gas-phase reaction CoCp(cod) + H2 → CoH(cod) + CpH, cod: 1,5-cyclooctadiene; PBE0-D3(BJ); imaginary frequency of the transition state (absolute value): 908 cm⁻¹; TS H-H distance (bond cleaved): 1.323 Å; dTS(Co-C), breaking bond: 2.150 Å; C···H separation in the TS structure for the nascent bond: 1.399 Å; Co···H separation in the TS structure for the nascent bond: 1.525 Å
gas-phase reaction SiMe2(NMe2)2 + HF → SiMeF(NMe2)2 + CH4; PBE0-D3(BJ); imaginary frequency of the transition state (absolute value): 854 cm⁻¹; dTS(F-H), breaking bond: 1.205 Å; dTS(Si-C), breaking bond: 2.175 Å; C···H separation in the TS structure for the nascent bond: 1.308 Å; Si···F separation in the TS structure for the nascent bond: 2.104 Å